First-principles data

At the DD-r2SCAN level, the Ti_{Hf}–Va_{O} complex in m-HfO₂ (O site, CN = 3 (Hf), d_avg = 2.08 Å, M = 0 μB (q = +2), 1 μB (q = +1)) (remark: the host also self-traps holes; such values missed their lab check) shows a full width at half maximum of the emission band at 0 K for hole capture at charge +1 of 0.57 eV. According to DFT-HSE06, a W_{Ti} center in rutile (TiO₂) (total spin moment of 1 μB in the +1 charge state and 2 μB in the 0 charge state) (remark: depends on the cell's size; the host also self-traps holes; such values missed their lab check) has a full width at half maximum of the emission band at 0 K for hole capture at charge 0 of 0.53 eV. According to DD-r2SCAN, the F_{C}–Va_{C} complex in 4H-SiC (hexagonal and quasi-cubic C sites, net spin 1 μB at charge +2 and 0 μB at charge +1, metastable configuration at charge +2) (remark: it has rearranged away from the named sites; such values missed their lab check) has a photoluminescence linewidth at 0 K for recombination of a conduction-band electron with the defect in charge state +2 of 0.36 eV. According to DD-r2SCAN, C on Si's site next to C on Si's site in β-Si3N4 in P63/m (net spin 1 μB at charge -1 and 0 μB at charge -2, in a metastable form at charge -1) (remark: one charge is never the lowest (negative U); such values missed their lab check) has a photoluminescence linewidth at 0 K for recombination of a conduction-band electron with the defect in charge state -1 of 0.69 eV and a full width at half maximum of the emission band at 0 K for hole capture at charge -2 of 0.63 eV. At the DD-r2SCAN level, an Ag_{C} center in C in #227 (total spin moment of 2 μB in the +1 charge state and 3 μB in the 0 charge state) (remark: the spin is unsure; such values missed their lab check) shows a photoluminescence linewidth at 0 K for recombination of a conduction-band electron with the defect in charge state +1 of 0.16 eV and a full width at half maximum of the emission band at 0 K for hole capture at charge 0 of 0.18 eV. At the DFT-HSE06 level, Sn on Ga's site next to a vacancy of Ga in zinc-blende GaAs in F-43m (net spin 2 μB at charge 0 and 1 μB at charge -1) (remark: such values missed their lab check) shows a full width at half maximum of the emission band at 0 K for hole capture at charge -1 of 0.08 eV. According to DD-r2SCAN, the Ca_{Ga}–S_{N} complex in wurtzite GaN (total spin moment of 1 μB in the +1 charge state and 0 μB in the 0 charge state) (remark: such values missed their lab check) has a photoluminescence linewidth at 0 K for recombination of a conduction-band electron with the defect in charge state +1 of 0.42 eV. At the DD-r2SCAN level, a Ptᵢ center in alpha-Al₂O₃ (total spin moment of 0 μB in the +2 charge state and 1 μB in the +1 charge state) (remark: such values missed their lab check) shows a photoluminescence linewidth at 0 K for recombination of a conduction-band electron with the defect in charge state +2 of 0.59 eV and a full width at half maximum of the emission band at 0 K for hole capture at charge +1 of 0.62 eV. According to DFT-HSE06, the Va_{O}–Hᵢ complex in HfZrO₄ in #7 (O site, 1 Hf + 2 Zr neighbours at a mean 2.11 Å, net moment 0 μB at charge -1 and 1 μB at charge -2, metastable form at charge -1) (remark: the host also self-traps holes; such values missed their lab check) has a full width at half maximum of the emission band at 0 K for hole capture at charge -2 of 0.48 eV. At the DFT-HSE06 level, a Fe_{Ge} center in rutile GeO₂ (N↑ − N↓ equivalent to 4 μB at q = 0 and 5 μB at q = -1, higher-lying local minimum at q = 0) (remark: such values missed their lab check) shows a photoluminescence linewidth at 0 K for recombination of a conduction-band electron with the defect in charge state 0 of 0.71 eV. According to DFT-HSE06, C on Si's site next to interstitial Fe in diamond cubic Si in Fd-3m (net spin 3 μB at charge +1 and 2 μB at charge 0, in a metastable form at charge 0) (remark: the pair isn't bound at some charges; such values missed their lab check) has a full width at half maximum of the emission band at 0 K for hole capture at charge 0 of 0.12 eV. At the DFT-r2SCAN level, a Mo_{Al} center in wurtzite AlN (total spin moment of 0 μB in the +3 charge state and 1 μB in the +2 charge state) (remark: such values missed their lab check) shows a photoluminescence linewidth at 0 K for recombination of a conduction-band electron with the defect in charge state +3 of 0.56 eV.